| crystal | symmetry | case | method | remark | result |
|---|---|---|---|---|---|
| amorphous Si3N4 with 4.3 NH2 and 4.3 NH per nm² | - | band of the antisymmetric N-H stretch of NH2 bonded to Si (the higher in wavenumber of 2 such; one mode per cell) at the reacting site after the step N-H* + SiMe3(NMe2) → N-SiMe3* + HNMe2, 1.2 nm² cell | rev-vdW-DF2 | not checked against measurements; one small patch, and a learned potential made the glass; the product may have lower forms | infrared intensity (per cell, field normal to the surface) 2.1 km/mol |
| OH on S's site in free-standing monolayer WSSe (Janus 2H) | - | - | dielectric-dependent range-separated hybrid r²SCAN | - | most stable charge with Fermi level in mid gap 1 e; highest stable charge 1 e; lowest stable charge -1 e |
| zinc blende boron nitride | - | indium interstitial (Inᵢ), in the lowest form on its migration path | DFT-r2SCAN | not checked against measurements | relaxation volume (charge +1, Fermi level at the valence band top) 27.0 Å³; relaxation volume (charge +1, Fermi level at the conduction band bottom) 27.6 Å³ |
| gallium nitride | - | lithium substituting for gallium complexed with silicon substituting for gallium (LiGa–SiGa), charge 0, spin 1/2, about Cs symmetry, nucleus: Ga with 4 N at 1.93 to 1.95 Å, 1.94 Å from the atom with the most spin | DD-PBE0 on HSE06 geometries | the isotropic part lacks core polarization | isotropic ⁶⁹Ga hyperfine coupling a -90.7 MHz; axial ⁶⁹Ga hyperfine coupling b (A∥ = a + 2b) -1.05 MHz |
| freestanding Hf₀.₅Zr₀.₅O₂ membrane with (011) faces and 8 cation layers, derived from the monoclinic P21/c polymorph | - | Hf and Zr in alternate planes, with 1 HF taken up on each face per 38 Å² cell | r²SCAN+rVV10 | not checked against measurements; sensitive to the arrangement of H | magnitude of the difference between its faces' vacuum levels 0.06 eV; change in ionisation energy from the bare film (from the bulk band edge, mean of both faces) 1.29 eV |
| OsAl | Pm3̄m, #221 | molybdenum substituting for osmium (MoOs), rich limits set by the pure elements or spontaneous vacancies, ignoring other compounds | DFT-r2SCAN | not checked against measurements | solution energy (Os-rich, Mo from bulk Mo) 0.89 eV; solution energy (Al-rich, Mo from bulk Mo) 0.01 eV |
| monoclinic HfO2 | P21/c | Lu on Hf's site next to Ta on Hf's site, in its lowest form at each charge | HSEsol | not checked against measurements | relaxation volume (charge +1, Fermi level at the valence band top) 0.2 Å³; relaxation volume (charge +1, Fermi level at the conduction band bottom) 2.1 Å³ |
| gas-phase dissociative electron attachment e⁻ + YH(OEt)2 → YH(OEt) + OEt⁻ | - | - | CCSD(T)//ωB97X-D3(BJ) | not checked against measurements | thermochemical threshold energy at 0 K 3.38 eV |
| third transition state in the aqueous cleavage of the Si-As bond of SiH2(OH)-AsH2 (a cluster model of arsenic-doped silicon) by acid hydrolysis with H3O⁺ | - | 3 further explicit waters, etchant at 1 mol/L, associative path; at this point: Si-As breaks and H transfer | B3LYP-D4/C-PCM | the vibrations don't confirm a saddle | Si-As distance (bond to the leaving group) 2.594 Å; magnitude of the imaginary frequency 20 cm-1 |
| anion-site S-doped P21/c monoclinic ZrO₂ at 1.56% of anion sites | - | stress-free, Zr32O63S cell | DFT-r2SCAN | not checked against measurements | energy relative to the polar Pca21 phase -51.2 meV per formula unit |
| YAl₃N₄ | Cm, #8 | strontium substituting for yttrium (SrY), an ordered alloy | DD-RSH-CAM | this method missed its lab check on levels | emission width at 300 K (electron capture at charge 0) 0.62 eV |
| bulk InP (F-43m) in which 3.12% of the indium sites are occupied by lead (impurity density 6.1×10²⁰ cm⁻³) | - | ordered neutral dopants, r2SCAN+rVV10 lattice parameters of the pristine host, spin-orbit coupling neglected | DFT-r2SCAN | not checked against measurements; its carriers are neither clearly free nor bound | computed mean energy of the majority-spin impurity band in the gap (above the valence band edge) 1.03 eV; computed bottom of the majority-spin impurity band in the gap (above the valence band edge) 0.62 eV; computed top of the majority-spin impurity band in the gap (above the valence band edge) 1.10 eV; filling of the majority-spin impurity band in the gap 96 %; share on Pb of the majority-spin impurity band in the gap 26 %; share on Pb's neighbors of the majority-spin impurity band in the gap 48 % |